Simulation summary

Al2NbVTe6 in P3m1 / r²SCAN+rVV10 / crystallographic density D_x: 5.55 g/cm3 / energy above the convex hull of competing phases: 75 meV atom⁻¹ / crystal binding energy relative to isolated atoms: 3.91 eV/atom
cubic Ir-Al compound IrAl2 in Fm-3m / DFT-r2SCAN / crystallographic density D_x: 8.16 g/cm3 / energy above the convex hull of competing phases: 103 meV atom⁻¹ / crystal binding energy relative to isolated atoms: 5.55 eV/atom / electronic density of states at the Fermi level N(E_F): 0.39 per eV per atom